Computed values

At the r2SCAN+rVV10 level, the reaction 1/2 H2(g) → H(surface) on H-covered Cu(100) at a coverage of 15.8 H atoms/nm², starting from the clean surface (surface area of 1.01 nm² per cell) (remark: this method missed its lab check; a rebuilt layer, which a real surface needn't reach) shows an average reaction energy from zero to this coverage of -0.18 eV and an average ΔE of reaction over the coverage range from 11.8 per nm² to the present coverage of 0.01 eV.
According to r2SCAN+rVV10, the reaction HF(g) → HF(surface, split or whole) on HF-modified hydroxylated α-quartz SiO₂(0001), starting from 9.7 geminal silanols per nm² and adsorbing 5.6 HF per nm² (surface area of 1.44 nm² per cell) (remark: not checked against measurements) has an average reaction energy from zero to this coverage of -0.75 eV and an average ΔE of reaction over the coverage range from 4.2 per nm² to the present coverage of -0.67 eV.
According to r2SCAN+rVV10, the reaction NH2(surface) + 1/2 Cl2(g) → Cl(surface) + 1/2 N2(g) + H2(g) on AlN(10-10), with one NH2 on each top Al and one H on each top N, after replacing 2.2 NH2 per nm² by Cl (surface area of 0.93 nm² per cell) (remark: not checked against measurements) has an average reaction energy from zero to this coverage of -1.00 eV.
According to r2SCAN+rVV10, the reaction OH(surface) + 1/2 F2(g) → F(surface) + 1/2 O2(g) + 1/2 H2(g) on reconstructed hydroxylated hexagonal La₂O₃(0001) (OH-terminated) with 0.8 OH/nm² replaced by F (surface area of 1.20 nm² per cell) (remark: not checked against measurements) has an average reaction energy from zero to this coverage of -1.26 eV.
At the r2SCAN+rVV10 level, the reaction H(surface) + 1/2 I2(g) → I(surface) + 1/2 H2(g) on Si(100)-(2×1), with one H on each dimer atom, after replacing 5.1 H per nm² by I (1.18 nm² cell) (remark: this method missed its lab check on metals) shows an average reaction energy from zero to this coverage of -0.94 eV.
At the RPBE//r2SCAN+rVV10 level, the reaction O(surface) + Br2(g) → 2 Br(surface) + 1/2 O2(g) on initially clean m-HfO₂(001) after O → 2 Br exchange at 2.8 O/nm² (rearranged structure) (surface area of 1.05 nm² per cell) (remark: not checked against measurements; a rebuilt layer, which a real surface needn't reach) shows an average reaction energy from zero to this coverage of 0.50 eV.
According to HSE06//r2SCAN+rVV10, the reaction O(surface) + Cl2(g) → 2 Cl(surface) + 1/2 O2(g) on clean (101) surface of anatase TiO₂ with 3.4 O nm⁻² exchanged for Cl at a ratio of 2 Cl per O (surface area of 1.16 nm² per cell) (remark: not checked against measurements) has an average reaction energy from zero to this coverage of 0.08 eV.
According to r2SCAN+rVV10, the reaction Cl(g) → Cl(surface) on Cl-covered Mo(100) at a coverage of 7.6 Cl atoms/nm², starting from the clean surface (surface area of 0.79 nm² per cell) (remark: this method missed its lab check; r2SCAN+rVV10's magnetism here may be an artefact) has an average reaction energy from zero to this coverage of -4.59 eV.
At the r2SCAN+rVV10 level, the reaction HI(g) → I(surface) + 1/2 H2(g) on I-covered Al(110) at a coverage of 8.9 I atoms/nm², starting from the clean surface (surface area of 0.90 nm² per cell) (remark: this method missed its lab check; a rebuilt layer, which a real surface needn't reach) shows an average reaction energy from zero to this coverage of -1.49 eV.
According to rev-vdW-DF2//r2SCAN+rVV10, the reaction 1/2 Br2(g) → Br(surface) on Br-covered Ag(100) at a coverage of 9.0 Br atoms/nm², starting from the clean surface (surface area of 1.33 nm² per cell) (remark: r2SCAN+rVV10 missed its lab check; a rebuilt layer, which a real surface needn't reach) has an average reaction energy from zero to this coverage of -1.31 eV and an average ΔE of reaction over the coverage range from 6.0 per nm² to the present coverage of -0.54 eV.
According to HSE06//r2SCAN+rVV10, the reaction HF(g) → HF(surface, split or whole) on hydroxylated α-Al2O3(0001), with 15.3 bridging OH per nm², after adsorbing 4.4 HF per nm² (1.37 nm² cell) (remark: not checked against measurements; a rebuilt layer, which a real surface needn't reach) has an average reaction energy from zero to this coverage of -1.19 eV and an average ΔE of reaction over the coverage range from 2.9 per nm² to the present coverage of -1.16 eV.
According to HSE06//r2SCAN+rVV10, the reaction OH(surface) + 1/2 Br2(g) → Br(surface) + 1/2 O2(g) + 1/2 H2(g) on hydroxylated bixbyite In₂O₃(111) (3.4 bridging OH nm⁻²) after exchange of 0.6 OH nm⁻² for Br (surface area of 1.78 nm² per cell) (remark: not checked against measurements) has an average reaction energy from zero to this coverage of 0.82 eV.
According to rev-vdW-DF2//r2SCAN+rVV10, the reaction F(g) → F(surface) on initially bare Ge(100), with buckled dimers (p(2×2)), after adsorbing 9.4 F per nm² (1.28 nm² cell) (remark: r2SCAN+rVV10 missed its lab check on metals; a rebuilt layer, which a real surface needn't reach) has an average reaction energy from zero to this coverage of -4.55 eV.
According to RPBE//r2SCAN+rVV10, the reaction HF(g) → HF(surface, split or whole) on rearranged form of fluorinated wurtzite ZnO(10-10), with F, after adsorbing 6.0 HF per nm² (1.34 nm² cell) (remark: not checked against measurements; a rebuilt layer, which a real surface needn't reach) has an average reaction energy from zero to this coverage of -0.60 eV and an average ΔE of reaction over the coverage range from 4.5 per nm² to the present coverage of -1.21 eV.
According to r2SCAN+rVV10, the reaction H(g) → H(surface) on H/InP(110) with 12.2 H atoms nm⁻² adsorbed on the originally clean surface (surface area of 1.47 nm² per cell) (remark: this method missed its lab check on metals; a rebuilt layer, which a real surface needn't reach) has an average reaction energy from zero to this coverage of -2.38 eV.
At the r2SCAN+rVV10 level, the reaction NH2(surface) + HBr(g) → Br(surface) + NH3(g) on β-Si₃N₄(0001) with 6.0 NH₂ per nm² and 6.0 NH per nm², after exchanging 6.0 NH₂ per nm² for Br (surface area of 1.50 nm² per cell) (remark: not checked against measurements) shows an average reaction energy from zero to this coverage of -0.29 eV and an average ΔE of reaction over the coverage range from 4.0 per nm² to the present coverage of -0.16 eV.